Simulation summary

amorphous form of In2O3, O atom (bonded to 4 In; 3.09 Å from the defect) at interstitial H (charge +1; as a hydroxyl; nearest metals In at 2.6 Å, In at 2.6 Å, In at 2.6 Å, In at 3.1 Å and In at 3.5 Å) | r²SCAN (remark: not checked against measurements; a learned potential made the glass; without the cell's charged background, about 0.2 eV higher per unit of positive charge; with the core hole its sign may differ) | initial-state O 1s binding-energy shift (relative to its element's mean in the defect-free film) 0.24 eV | initial-state O 1s binding-energy shift (relative to the same atom without the defect) 0.03 eV
O on the N site at the 180° domain boundary on the (10-10) plane in wurtzite GaN, inversion domain boundary of zigzag IDB* type, charge state +1, wall area per defect 99 Å², wall advancing as a flat plane | LDA on r2SCAN+rVV10 geometries (remark: not checked against measurements) | barrier for the same area of wall without the defect 3.459 eV
SiMe3(OEt) adsorbed on amorphous SiO2 with 4.1 OH per nm², coverage 0.69 per nm², intact | r2SCAN+rVV10 (remark: one small patch, and a learned potential made the glass; the surface is metastable, as it has a lower form) | deformation energy of the surface 0.10 eV | deformation energy of the adsorbate 0.09 eV | interaction energy of the deformed adsorbate and surface -1.20 eV | nonlocal dispersion term of the adsorption energy -0.46 eV
zinc blende indium(III) antimonide, La(In) center | DD-RSH-CAM | distance from the La atom to its nearest neighbour, Sb (charge 0) 3.04 Å | displacement of the La atom from the lattice site (charge 0) 2.06 Å